Simulation summary

## ReBr2Cl3 (P-1)
hybrid DFT (HSE06) results
calculated minimum vertical gap between the valence and conduction bands: 0.37 eV